First-principles data

(1 0 0)-oriented monoclinic Zr2TiRuN4 surface in P21/m, no. 11, slab thickness = 10.2 Å by DFT-LDA (remark: doubtful: it includes the strain energy of another functional's geometry) → specific surface energy 2.84 J/m^2
(1 0 0)-oriented monoclinic Pd7Au3 surface in C2/m, no. 12, slab thickness = 14.0 Å by EAM (force field) → specific surface energy 1.56 J/m^2
(11-20)-oriented trigonal Rb2LiIrH6 surface in P-3m1, no. 164, slab thickness = 8.9 Å by r2SCAN meta-GGA → specific surface energy 0.37 J/m^2
(0001)-oriented rhombohedral Cr3Fe surface in R-3m, no. 166, slab thickness = 6.4 Å by MEAM (force field) → specific surface energy 2.39 J/m^2
(1 0 0)-oriented tetragonal NiAgCu2 surface in I4/mmm, no. 139, slab thickness = 3.7 Å by r2SCAN+rVV10 → specific surface energy 1.72 J/m^2
(11-20)-oriented rhombohedral Ga4AlPSb4 surface in R3m, no. 160, slab thickness = 8.5 Å by HSE06 hybrid DFT (remark: doubtful: it includes the strain energy of another functional's geometry) → specific surface energy 0.50 J/m^2
(11-20)-oriented hexagonal ScInAl surface in P-6m2, no. 187, slab thickness = 9.3 Å by N12 → specific surface energy 1.14 J/m^2
(1 0 0)-oriented tetragonal NbRh2Zn surface in I4/mmm, no. 139, slab thickness = 8.1 Å by optB88-vdW (remark: doubtful: it includes the strain energy of another functional's geometry) → specific surface energy 2.35 J/m^2
(10-10)-oriented hexagonal Hf6PtTe2 surface in P-62m, no. 189, slab thickness = 13.2 Å by PET-OMat-S (machine-learned potential) → specific surface energy 0.98 J/m^2
Ti10Sn7 in P-31m, (10-10) surface, 14.1 Å film by r2SCAN meta-GGA → specific surface energy 1.56 J/m^2
(11-20)-oriented rhombohedral Ti3MoC3N surface in R3m, no. 160, slab thickness = 4.5 Å by DFT-LDA (remark: doubtful: it includes the strain energy of another functional's geometry) → specific surface energy 3.75 J/m^2
Ba5CaMg4 in P4/mmm, (101) surface, 12.6 Å film by HSE06 hybrid DFT (remark: doubtful: it includes the strain energy of another functional's geometry) → specific surface energy 0.47 J/m^2
(10-10)-oriented rhombohedral Y4PdAg2Ga surface in R-3m, no. 166, slab thickness = 7.2 Å by optB88-vdW (remark: doubtful: it includes the strain energy of another functional's geometry) → specific surface energy 1.26 J/m^2
(1 1 0)-oriented tetragonal Rh4Pt5 surface in I4/mmm, no. 139, slab thickness = 11.6 Å by PET-MAD-S 1.6 (machine-learned potential) → specific surface energy 2.17 J/m^2
Ba4In2O in I41/amd, (001) surface, 15.2 Å film by SevenNet-0 (machine-learned potential) → specific surface energy 0.19 J/m^2
(0 1 0)-oriented monoclinic Sc3BiS6 surface in P21/m, no. 11, slab thickness = 7.5 Å by r2SCAN+rVV10 → specific surface energy 0.82 J/m^2
(10-10)-oriented hexagonal CaBi surface in P63/mmc, no. 194, slab thickness = 4.2 Å by MACE-MPA-0 (machine-learned potential) → specific surface energy 0.49 J/m^2
(1 1 0)-oriented cubic RuRhAl2 surface in Fm-3m, no. 225, slab thickness = 6.3 Å by DFT (PBEsol) → specific surface energy 2.51 J/m^2
(1 0 1)-oriented tetragonal GdCo2B2 surface in I4/mmm, no. 139, slab thickness = 9.9 Å by PET-OMat-S (machine-learned potential) → specific surface energy 2.33 J/m^2
(1 1 0)-oriented cubic MgHfNiCu surface in F-43m, no. 216, slab thickness = 6.6 Å by DFT (PBEsol) → specific surface energy 1.67 J/m^2
(10-10)-oriented trigonal CoPdSb2 surface in P-3m1, no. 164, slab thickness = 17.1 Å by rev-vdW-DF2 (remark: doubtful: it includes the strain energy of another functional's geometry) → specific surface energy 1.07 J/m^2
Mn2CrGeN in I4/mcm, (100) surface, 5.2 Å film by r2SCAN meta-GGA (remark: doubtful) → specific surface energy 1.23 J/m^2
SnPo in F-43m, (110) surface, 10.2 Å film by DFT-LDA (remark: doubtful: the cells may differ in a second way, such as a distortion that only some of them made, so their differences needn't come from the stated change) → specific surface energy 0.12 J/m^2
ScGa in Cmcm, (100) surface, 15.8 Å film by PET-MAD-S 1.6 (machine-learned potential) → specific surface energy 1.66 J/m^2
(10-10)-oriented hexagonal Y3Ni2AuIn3 surface in P-62m, no. 189, slab thickness = 19.5 Å by AM05 (remark: doubtful: it includes the strain energy of another functional's geometry) → specific surface energy 1.55 J/m^2
(1 0 0)-oriented orthorhombic BaMgY2O5 surface in Immm, no. 71, slab thickness = 3.8 Å by HSE06 hybrid DFT → specific surface energy 1.05 J/m^2
(1 1 0)-oriented tetragonal WPt4 surface in I4/m, no. 87, slab thickness = 13.2 Å by r2SCAN+D3(BJ)-ATM+SOC (remark: doubtful: it includes the strain energy of another functional's geometry) → specific surface energy 2.66 J/m^2
(11-20)-oriented rhombohedral Hf2AsP surface in R3m, no. 160, slab thickness = 10.9 Å by r2SCAN+SOC (remark: doubtful: it includes the strain energy of another functional's geometry) → specific surface energy 1.87 J/m^2
Fe4B3 in C2/c, (001) surface, 7.4 Å film by DFT (PBEsol) → specific surface energy 3.81 J/m^2
(0 0 1)-oriented orthorhombic Hf2TiNi2 surface in Immm, no. 71, slab thickness = 4.2 Å by DFT-LDA (remark: doubtful: it includes the strain energy of another functional's geometry) → specific surface energy 2.46 J/m^2
(10-10)-oriented hexagonal Ca3PdAl3Ge2 surface in P-62m, no. 189, slab thickness = 12.0 Å by PET-OMAD-S (machine-learned potential) → specific surface energy 1.02 J/m^2
(10-10)-oriented hexagonal ScAgSn surface in P63mc, no. 186, slab thickness = 11.8 Å by HSE06 hybrid DFT (remark: doubtful: it includes the strain energy of another functional's geometry) → specific surface energy 1.31 J/m^2